Relaxed structures from a DFT study of interstitial Ag at the Frank partial of interstitial type in Si (Fd-3m)

They can include metastable forms and reference structures, such as a clean host or a free molecule. Learned potentials proposed many of the starting structures, and made any amorphous part.

The defect in the dipole's cell (AgSi624, charge +1), relaxed in r2SCAN:
625
Lattice="20.0514 -20.3168 -0.0005 20.2121 20.3168 -0.0013 0 0 15.3992" pbc="T T T"
Si 25.356 -12.402 0.02
Si 18.643 -9.764 0.017
Si 14.131 -9.141 0.002
Si 20.89 -9.024 0.038
Si 14.139 -6.755 0.042
Si 25.551 6.829 0.028
Si 18.799 9.021 0.038
Si 21.045 9.776 0.016
Si 14.34 12.389 0.019
Si 25.37 -10.061 0.057
Si 27.656 -9.539 0.102
Si 27.652 -7.16 0.115
Si 20.907 -6.678 0.078
Si 29.924 -6.605 0.125
Si 23.184 -6.009 0.099
Si 16.374 -5.891 0.067
Si 23.209 -3.642 0.137
Si 16.384 -3.514 0.118
Si 11.8 -2.806 0.12
Si 18.662 -2.737 0.128
Si 21.033 2.752 0.124
Si 27.899 3.256 0.073
Si 23.307 3.544 0.11
Si 16.453 3.603 0.139
Si 23.327 5.927 0.063
Si 16.497 5.978 0.099
Si 9.778 6.554 0.131
Si 18.774 6.67 0.077
Si 12.043 7.131 0.119
Si 12.042 9.51 0.101
Si 14.324 10.047 0.058
Si 29.95 -4.219 0.16
Si 25.492 -2.973 0.16
Si 18.71 -0.366 0.191
Si 20.985 0.379 0.189
Si 14.166 2.892 0.167
Si 9.757 4.159 0.176
Si 25.418 -0.569 0.276
Si 14.175 0.472 0.279
Si 11.914 -0.293 0.426
Si 27.709 -0.204 0.454
Si 8.296 -1.333 1.472
Si 31.321 1.346 1.472
Si 6.008 -1.132 1.596
Si 33.635 1.149 1.624
Si 35.837 -1.942 1.741
Si 33.721 -1.118 1.66
Si 5.948 1.129 1.654
Si 3.837 1.956 1.739
Si 37.801 1.98 1.735
Si 22.083 18.354 1.732
Si 19.737 -19.146 1.752
Si 17.558 -15.995 1.836
Si 6.384 -4.756 1.841
Si 8.503 -3.626 1.84
Ag 28.579 1.638 1.806
Si 31.2 3.687 1.823
Si 33.323 4.804 1.837
Si 22.127 16.013 1.835
Si 19.935 19.16 1.751
Si 24.116 -16.062 1.869
Si 19.753 -15.206 1.855
Si 26.441 -13.257 1.944
Si 13.09 -13.185 1.868
Si 19.75 -12.876 1.897
Si 15.273 -12.221 1.888
Si 21.985 -12.153 1.92
Si 15.276 -9.863 1.926
Si 10.817 -9.546 1.893
Si 17.505 -9.015 1.947
Si 10.857 -7.172 1.888
Si 33.335 -4.751 1.897
Si 35.623 -4.245 1.87
Si 6.36 4.736 1.898
Si 28.857 7.274 1.892
Si 22.194 9.041 1.945
Si 28.889 9.641 1.893
Si 24.418 9.907 1.924
Si 17.706 12.153 1.919
Si 24.428 12.262 1.886
Si 19.938 12.887 1.897
Si 13.256 13.241 1.944
Si 26.612 13.237 1.865
Si 19.934 15.218 1.854
Si 28.741 -10.453 2.031
Si 22.003 -9.821 1.961
Si 24.279 -9.205 1.986
Si 31.008 -7.521 2.041
Si 24.294 -6.846 2.022
Si 17.519 -6.653 1.989
Si 26.576 -6.247 2.049
Si 12.981 -6.019 1.971
Si 19.781 -5.884 2.008
Si 12.968 -3.586 2.036
Si 19.811 -3.519 2.049
Si 15.229 -2.733 2.05
Si 24.468 2.768 2.036
Si 19.883 3.532 2.047
Si 26.674 3.778 2.044
Si 19.916 5.896 2.006
Si 13.11 6.2 2.047
Si 26.704 6.183 1.985
Si 22.176 6.679 1.986
Si 15.39 6.822 2.021
Si 8.694 7.486 2.042
Si 15.412 9.185 1.985
Si 17.685 9.818 1.961
Si 10.959 10.421 2.031
Si 26.599 -3.85 2.086
Si 22.1 -2.792 2.067
Si 22.121 -0.408 2.124
Si 17.571 0.423 2.124
Si 17.596 2.798 2.066
Si 10.792 3.154 2.136
Si 13.072 3.796 2.083
Si 28.907 -3.344 2.159
Si 15.305 -0.339 2.177
Si 24.39 0.357 2.178
Si 10.877 0.718 2.426
Si 28.825 -0.972 2.535
Si 8.823 -0.064 3.334
Si 30.866 0.009 3.339
Si 5.03 -1.92 3.543
Si 32.561 -1.622 3.593
Si 2.875 -1.155 3.647
Si 36.794 1.17 3.647
Si 7.148 1.598 3.573
Si 34.637 1.945 3.556
Si 20.75 -18.343 3.681
Si 36.837 -1.143 3.666
Si 2.837 1.157 3.663
Si 18.924 18.356 3.68
Si 20.828 -16.002 3.775
Si 23.045 -15.266 3.797
Si 16.469 -15.225 3.768
Si 23.075 -12.954 3.842
Si 16.433 -12.903 3.81
Si 18.645 -12.099 3.827
Si 11.964 -10.204 3.819
Si 9.708 -6.524 3.805
Si 5.179 -4.208 3.756
Si 9.726 -4.137 3.789
Si 32.255 -3.906 3.823
Si 7.444 3.881 3.82
Si 29.999 4.243 3.783
Si 34.513 4.237 3.755
Si 30.01 6.62 3.805
Si 32.143 7.754 3.797
Si 27.738 10.278 3.822
Si 21.05 12.117 3.826
Si 27.782 12.638 3.799
Si 23.26 12.931 3.808
Si 16.616 12.957 3.841
Si 16.643 15.271 3.797
Si 23.223 15.251 3.766
Si 18.858 16.013 3.775
Si 25.356 -12.403 3.871
Si 25.37 -10.062 3.91
Si 18.648 -9.759 3.869
Si 14.124 -9.15 3.855
Si 20.896 -9.015 3.889
Si 14.137 -6.761 3.893
Si 20.918 -6.665 3.929
Si 23.198 -5.984 3.95
Si 16.371 -5.894 3.918
Si 23.326 5.926 3.915
Si 16.497 5.978 3.949
Si 18.774 6.67 3.928
Si 25.544 6.846 3.915
Si 18.799 9.021 3.888
Si 25.57 9.227 3.865
Si 21.045 9.776 3.868
Si 14.325 10.047 3.909
Si 14.34 12.39 3.873
Si 27.656 -9.541 3.955
Si 27.654 -7.163 3.973
Si 29.93 -6.622 3.998
Si 23.236 -3.608 3.989
Si 16.383 -3.515 3.968
Si 25.524 -2.911 4.017
Si 11.8 -2.806 3.971
Si 18.661 -2.738 3.978
Si 18.71 -0.366 4.041
Si 20.984 0.379 4.042
Si 21.036 2.752 3.975
Si 14.167 2.892 4.017
Si 27.905 2.961 3.964
Si 23.314 3.541 3.961
Si 16.453 3.603 3.989
Si 9.758 4.159 4.026
Si 9.778 6.554 3.982
Si 12.043 7.131 3.97
Si 12.042 9.51 3.954
Si 29.956 -4.245 4.062
Si 25.506 -0.486 4.121
Si 14.175 0.472 4.129
Si 11.914 -0.293 4.276
Si 27.777 0.225 4.289
Si 8.296 -1.331 5.322
Si 31.37 1.337 5.314
Si 6.008 -1.131 5.446
Si 33.744 -1.119 5.52
Si 5.947 1.129 5.503
Si 33.662 1.144 5.455
Si 19.736 -19.146 5.601
Si 35.851 -1.951 5.596
Si 3.836 1.956 5.589
Si 37.8 1.981 5.583
Si 22.081 18.355 5.582
Si 19.933 19.161 5.601
Si 24.116 -16.062 5.719
Si 17.56 -15.994 5.687
Si 19.755 -15.203 5.705
Si 13.084 -13.201 5.719
Si 19.754 -12.873 5.748
Si 15.267 -12.227 5.739
Si 10.811 -9.559 5.742
Si 10.856 -7.182 5.739
Si 6.383 -4.753 5.692
Si 35.628 -4.251 5.722
Si 8.502 -3.625 5.691
Si 31.191 3.646 5.679
Si 6.361 4.735 5.748
Si 33.308 4.787 5.687
Si 28.844 7.236 5.74
Si 28.887 9.614 5.742
Si 24.425 12.269 5.742
Si 19.938 12.887 5.747
Si 26.61 13.24 5.719
Si 19.934 15.218 5.704
Si 22.126 16.015 5.685
Si 26.441 -13.258 5.795
Si 21.988 -12.148 5.769
Si 15.274 -9.869 5.776
Si 22.009 -9.813 5.811
Si 24.285 -9.19 5.835
Si 17.503 -9.017 5.797
Si 17.518 -6.656 5.838
Si 12.979 -6.024 5.821
Si 33.336 -4.747 5.754
Si 26.722 6.071 5.817
Si 22.176 6.676 5.838
Si 22.193 9.039 5.797
Si 15.412 9.185 5.836
Si 17.685 9.818 5.811
Si 24.413 9.916 5.785
Si 17.706 12.154 5.769
Si 13.257 13.244 5.799
Si 28.742 -10.454 5.883
Si 31.011 -7.529 5.907
Si 24.307 -6.827 5.871
Si 26.588 -6.216 5.897
Si 19.781 -5.884 5.857
Si 26.623 -3.807 5.933
Si 12.967 -3.589 5.886
Si 19.812 -3.52 5.899
Si 22.1 -2.792 5.917
Si 15.229 -2.735 5.9
Si 24.463 2.745 5.891
Si 17.597 2.798 5.916
Si 19.885 3.531 5.897
Si 26.714 3.625 5.906
Si 13.072 3.795 5.933
Si 19.916 5.895 5.856
Si 13.111 6.199 5.897
Si 15.39 6.822 5.871
Si 8.694 7.486 5.892
Si 10.961 10.416 5.889
Si 28.904 -3.178 5.987
Si 22.125 -0.415 5.971
Si 15.305 -0.34 6.027
Si 24.392 0.347 6.023
Si 17.571 0.422 5.974
Si 10.792 3.153 5.986
Si 28.83 -0.733 6.303
Si 10.876 0.718 6.276
Si 8.822 -0.063 7.184
Si 30.871 0.076 7.196
Si 5.03 -1.917 7.393
Si 32.539 -1.593 7.436
Si 7.146 1.598 7.424
Si 34.64 1.939 7.402
Si 20.748 -18.341 7.531
Si 2.874 -1.154 7.497
Si 36.842 -1.142 7.52
Si 2.835 1.158 7.513
Si 36.797 1.171 7.499
Si 18.928 18.355 7.533
Si 20.83 -16 7.625
Si 23.047 -15.264 7.647
Si 16.466 -15.226 7.616
Si 5.177 -4.205 7.606
Si 9.726 -4.14 7.638
Si 29.97 4.174 7.628
Si 34.509 4.232 7.603
Si 29.993 6.568 7.649
Si 32.126 7.73 7.644
Si 27.783 12.63 7.645
Si 16.646 15.269 7.649
Si 23.22 15.256 7.617
Si 18.859 16.013 7.625
Si 23.078 -12.952 7.691
Si 16.432 -12.904 7.659
Si 25.358 -12.398 7.72
Si 18.645 -12.099 7.676
Si 11.957 -10.222 7.666
Si 18.649 -9.758 7.718
Si 14.118 -9.159 7.703
Si 20.898 -9.012 7.739
Si 14.134 -6.767 7.742
Si 9.707 -6.529 7.653
Si 32.25 -3.88 7.67
Si 7.444 3.88 7.67
Si 25.562 6.799 7.742
Si 18.798 9.021 7.739
Si 25.58 9.195 7.701
Si 21.044 9.775 7.718
Si 27.738 10.266 7.667
Si 21.048 12.116 7.676
Si 14.341 12.39 7.724
Si 23.255 12.937 7.66
Si 16.617 12.955 7.693
Si 25.373 -10.055 7.758
Si 27.659 -9.531 7.802
Si 27.656 -7.149 7.819
Si 20.922 -6.662 7.778
Si 29.921 -6.573 7.832
Si 23.201 -5.976 7.799
Si 16.369 -5.897 7.767
Si 23.243 -3.6 7.838
Si 16.382 -3.518 7.817
Si 11.799 -2.807 7.82
Si 18.66 -2.739 7.827
Si 21.038 2.749 7.825
Si 27.906 2.826 7.818
Si 23.316 3.534 7.815
Si 16.453 3.602 7.838
Si 23.33 5.916 7.764
Si 16.497 5.977 7.799
Si 9.778 6.553 7.832
Si 18.774 6.67 7.778
Si 12.044 7.128 7.821
Si 12.044 9.505 7.806
Si 14.325 10.047 7.76
Si 29.94 -4.173 7.881
Si 25.53 -2.894 7.865
Si 18.711 -0.367 7.89
Si 20.987 0.376 7.889
Si 14.167 2.891 7.866
Si 9.757 4.158 7.876
Si 25.52 -0.47 7.976
Si 14.175 0.472 7.979
Si 11.914 -0.294 8.126
Si 27.776 0.302 8.132
Si 8.296 -1.331 9.171
Si 31.383 1.357 9.182
Si 6.008 -1.131 9.296
Si 33.67 1.148 9.31
Si 35.841 -1.947 9.444
Si 33.731 -1.114 9.368
Si 5.945 1.13 9.355
Si 3.833 1.957 9.44
Si 37.8 1.982 9.436
Si 22.083 18.357 9.434
Si 19.736 -19.144 9.452
Si 17.56 -15.993 9.535
Si 6.382 -4.754 9.539
Si 8.502 -3.625 9.539
Si 31.192 3.657 9.531
Si 33.309 4.79 9.536
Si 22.125 16.017 9.536
Si 19.936 19.162 9.453
Si 24.116 -16.062 9.569
Si 19.755 -15.203 9.553
Si 26.442 -13.256 9.644
Si 13.083 -13.2 9.565
Si 19.755 -12.872 9.596
Si 15.266 -12.226 9.586
Si 21.989 -12.147 9.618
Si 15.274 -9.869 9.624
Si 10.81 -9.563 9.589
Si 17.503 -9.017 9.645
Si 10.855 -7.185 9.586
Si 33.333 -4.738 9.598
Si 35.626 -4.248 9.569
Si 6.361 4.737 9.598
Si 28.841 7.225 9.582
Si 22.194 9.036 9.644
Si 28.887 9.605 9.586
Si 24.417 9.906 9.618
Si 17.706 12.153 9.62
Si 24.427 12.262 9.583
Si 19.938 12.887 9.597
Si 26.609 13.239 9.563
Si 13.254 13.252 9.645
Si 19.934 15.218 9.555
Si 28.742 -10.451 9.729
Si 22.01 -9.812 9.66
Si 24.286 -9.189 9.684
Si 31.006 -7.513 9.736
Si 24.307 -6.826 9.72
Si 17.519 -6.656 9.687
Si 26.588 -6.212 9.745
Si 12.978 -6.026 9.669
Si 19.781 -5.884 9.706
Si 12.967 -3.59 9.734
Si 19.812 -3.521 9.748
Si 15.228 -2.736 9.749
Si 24.471 2.746 9.745
Si 19.885 3.53 9.746
Si 26.729 3.612 9.727
Si 19.917 5.894 9.705
Si 26.722 6.057 9.667
Si 13.111 6.197 9.748
Si 22.178 6.672 9.685
Si 15.39 6.822 9.721
Si 8.695 7.488 9.741
Si 15.412 9.184 9.686
Si 17.685 9.817 9.661
Si 10.958 10.427 9.729
Si 26.625 -3.804 9.779
Si 28.902 -3.161 9.837
Si 22.1 -2.792 9.765
Si 22.124 -0.415 9.821
Si 17.571 0.421 9.822
Si 17.597 2.796 9.766
Si 10.792 3.153 9.835
Si 13.072 3.794 9.783
Si 15.304 -0.341 9.876
Si 24.389 0.349 9.871
Si 28.813 -0.716 10.133
Si 10.877 0.718 10.125
Si 8.823 -0.064 11.034
Si 30.856 0.085 11.045
Si 5.031 -1.919 11.243
Si 32.526 -1.587 11.285
Si 2.876 -1.153 11.349
Si 7.148 1.598 11.273
Si 34.641 1.943 11.259
Si 20.744 -18.342 11.385
Si 36.838 -1.142 11.367
Si 2.832 1.158 11.366
Si 36.796 1.171 11.352
Si 18.924 18.356 11.381
Si 20.829 -16.001 11.474
Si 23.046 -15.265 11.496
Si 16.469 -15.224 11.465
Si 23.077 -12.953 11.54
Si 16.434 -12.902 11.506
Si 18.646 -12.098 11.524
Si 11.957 -10.219 11.514
Si 9.707 -6.527 11.499
Si 5.178 -4.207 11.455
Si 9.726 -4.139 11.486
Si 32.251 -3.879 11.518
Si 7.444 3.881 11.519
Si 29.97 4.183 11.476
Si 34.513 4.236 11.451
Si 29.993 6.576 11.496
Si 32.127 7.734 11.491
Si 25.576 9.208 11.543
Si 27.738 10.272 11.507
Si 21.05 12.116 11.525
Si 27.783 12.634 11.49
Si 23.259 12.932 11.504
Si 16.615 12.956 11.541
Si 16.644 15.27 11.497
Si 23.222 15.252 11.464
Si 18.857 16.013 11.475
Si 25.357 -12.4 11.569
Si 25.371 -10.058 11.606
Si 18.649 -9.758 11.566
Si 27.657 -9.535 11.65
Si 14.119 -9.157 11.551
Si 20.898 -9.013 11.587
Si 14.134 -6.766 11.591
Si 20.92 -6.663 11.627
Si 23.2 -5.98 11.647
Si 16.369 -5.897 11.615
Si 23.329 5.917 11.614
Si 16.497 5.977 11.649
Si 18.775 6.67 11.627
Si 25.554 6.82 11.573
Si 18.799 9.021 11.588
Si 12.042 9.511 11.65
Si 21.045 9.775 11.565
Si 14.324 10.049 11.608
Si 14.339 12.392 11.569
Si 27.654 -7.156 11.663
Si 29.922 -6.589 11.672
Si 29.945 -4.199 11.708
Si 23.241 -3.604 11.687
Si 16.381 -3.518 11.666
Si 25.527 -2.901 11.712
Si 11.8 -2.807 11.669
Si 18.659 -2.74 11.676
Si 18.708 -0.368 11.739
Si 20.982 0.375 11.737
Si 21.036 2.749 11.675
Si 27.909 2.825 11.656
Si 14.167 2.89 11.716
Si 23.314 3.531 11.662
Si 16.453 3.602 11.688
Si 9.758 4.159 11.726
Si 9.778 6.554 11.681
Si 12.043 7.132 11.668
Si 25.514 -0.479 11.821
Si 14.176 0.471 11.828
Si 11.914 -0.294 11.975
Si 27.767 0.291 11.982
Si 8.297 -1.332 13.02
Si 31.368 1.364 13.038
Si 6.009 -1.131 13.146
Si 33.728 -1.115 13.213
Si 5.948 1.129 13.203
Si 33.657 1.149 13.16
Si 19.729 -19.146 13.307
Si 35.838 -1.947 13.291
Si 3.837 1.957 13.289
Si 37.791 1.98 13.292
Si 22.082 18.354 13.282
Si 19.934 19.161 13.302
Si 24.116 -16.062 13.419
Si 17.559 -15.994 13.384
Si 19.754 -15.205 13.403
Si 13.089 -13.191 13.411
Si 19.752 -12.874 13.446
Si 15.271 -12.223 13.434
Si 10.812 -9.553 13.436
Si 10.855 -7.178 13.434
Si 6.383 -4.755 13.389
Si 33.333 -4.743 13.444
Si 35.625 -4.248 13.418
Si 8.503 -3.626 13.388
Si 31.197 3.677 13.376
Si 6.361 4.736 13.447
Si 33.316 4.798 13.383
Si 28.844 7.25 13.423
Si 28.885 9.625 13.431
Si 24.427 12.265 13.432
Si 19.938 12.887 13.446
Si 26.611 13.238 13.412
Si 19.934 15.218 13.404
Si 22.126 16.014 13.385
Si 26.441 -13.257 13.493
Si 21.987 -12.15 13.468
Si 15.275 -9.866 13.472
Si 22.007 -9.816 13.509
Si 24.283 -9.196 13.533
Si 17.503 -9.017 13.494
Si 17.517 -6.655 13.536
Si 12.98 -6.022 13.519
Si 26.694 3.669 13.509
Si 26.712 6.102 13.5
Si 22.176 6.677 13.533
Si 22.194 9.04 13.493
Si 15.412 9.185 13.534
Si 17.685 9.818 13.51
Si 24.416 9.911 13.466
Si 17.706 12.154 13.469
Si 13.254 13.248 13.493
Si 28.741 -10.453 13.579
Si 31.007 -7.519 13.582
Si 24.302 -6.835 13.568
Si 26.585 -6.227 13.591
Si 19.779 -5.886 13.555
Si 26.623 -3.823 13.621
Si 12.967 -3.588 13.584
Si 19.808 -3.523 13.596
Si 22.095 -2.798 13.613
Si 15.229 -2.734 13.599
Si 24.46 2.743 13.6
Si 17.596 2.797 13.615
Si 19.883 3.532 13.595
Si 13.072 3.795 13.631
Si 19.916 5.895 13.555
Si 13.11 6.2 13.596
Si 15.39 6.822 13.57
Si 8.694 7.487 13.59
Si 10.958 10.423 13.578
Si 28.917 -3.219 13.662
Si 22.115 -0.418 13.67
Si 15.305 -0.34 13.726
Si 24.381 0.337 13.713
Si 17.571 0.422 13.672
Si 10.792 3.153 13.685
Si 28.843 -0.799 13.935
Si 10.877 0.718 13.975
Si 8.823 -0.065 14.884
Si 30.853 0.058 14.883
Si 5.031 -1.92 15.093
Si 32.528 -1.601 15.129
Si 7.148 1.598 15.123
Si 34.617 1.942 15.115
Si 20.75 -18.342 15.231
Si 2.876 -1.155 15.197
Si 36.836 -1.143 15.215
Si 2.837 1.157 15.213
Si 36.779 1.17 15.209
Si 18.923 18.356 15.231
Si 20.828 -16.002 15.324
Si 23.045 -15.266 15.346
Si 16.469 -15.226 15.315
Si 5.179 -4.208 15.305
Si 9.726 -4.138 15.337
Si 34.512 4.237 15.3
Si 30.032 4.335 15.316
Si 30.029 6.685 15.347
Si 32.161 7.783 15.341
Si 27.783 12.635 15.342
Si 16.642 15.272 15.348
Si 23.223 15.251 15.315
Si 18.857 16.013 15.324
Si 23.075 -12.954 15.39
Si 16.43 -12.905 15.357
Si 18.642 -12.103 15.375
Si 11.971 -10.184 15.365
Si 9.708 -6.526 15.35
Si 32.255 -3.892 15.37
Si 7.444 3.88 15.369
Si 25.574 9.216 15.394
Si 27.74 10.273 15.361
Si 21.05 12.117 15.375
Si 23.26 12.931 15.356
Si 16.615 12.957 15.391
